Computed values

DFT (PBE) predicts that rhombohedral GeSi₄C₅ (space group R3m, rhombohedral) (biaxial ε∥ = +1.5%, (0001) plane) has an out-of-plane strain normal to (0001) of -0.276 %.
DFT-LDA predicts that rhombohedral NaICl₂ (space group R3̄m, rhombohedral) (remark: doubtful) has a lowest optical phonon frequency at Γ (imaginary shown as negative) of 17.45 1/cm.
SevenNet-l3i5 (machine-learned potential) predicts that tetragonal CoCuAl₂ (space group P4/mmm, tetragonal) (at a pressure of 8 GPa) has a volume of 12.2 Å3/atom.
DFT (PBEsol) gives LaB2O4Cl (space group P-1) (at 8 GPa) a longest La bond length in the first coordination shell of 2.654 Å and a relative volume change of -8.753 %.